When ScAgBr4 (#10) (-2.4% [001] uniaxial strain) is calculated with vdW-DF-C09, the mean atomic volume is 27 Å^3/atom.
We ran GLLB-SC on a 2D form of Ga3TeS2 and found that its calculated lowest direct bandgap is 2.654 eV.
We ran GGA-PBE on FeCoPt2 (I-4m2) and found that its E_f is -0.1 eV atom⁻¹.
When Mn6ZnGeC2 (#123) is calculated with LDA, the mean atomic volume is 10 Å^3/atom.
We ran GGA-PBEsol on TiNiAl2 (#26) (+3% equibiaxial strain in (100), other strain components zero) and found that its DOS near EF (about ±0.2 eV) is 0.824 states/eV per atom, its strain energy Es is 19.56 meV atom⁻¹ and its average of the two in-plane principal stresses (tension taken as positive) is 7.543 GPa.
When PdNi2Si3 (#99) (+1% [100] uniaxial strain) is calculated with LDA, the DOS near EF (about ±0.4 eV) is 0.276 states/eV per atom, the strain energy Es is -0.009 meV atom⁻¹ and the applied uniaxial stress (σ > 0 for tension) is 0.195 GPa.
We ran r²SCAN on HfNb5CN5 (P3m1) (at 12 GPa) and found that its calculated band gap is 0.0 eV.
We ran MACE-MPA-0 (machine-learned potential) on MgAgSb (#216) (+2.4% equibiaxial strain in (001), other strain components zero) and found that its strain energy Es is 9.076 meV atom⁻¹ and its average of the two in-plane principal stresses (tension taken as positive) is 2.406 GPa.
When NbMoN2 (#164) (biaxial ε∥ = +1.6%, (0001) plane) is calculated with GGA-PBE, the mean atomic volume is 11 Å^3/atom.
We ran MACE-MPA-0+D3(BJ) (machine-learned potential) on Cs2PbSe3 (#12) and found that its bulk elastic modulus is 15 GPa.
When BaSnP2O8 (#12) (-4.5% [010] uniaxial strain) is calculated with r²SCAN, the conduction-band effective mass is 0.62 m₀.
We ran BLYP on Cu2ScGaO4 (#164) and found that its calculated band gap is 0.8 eV.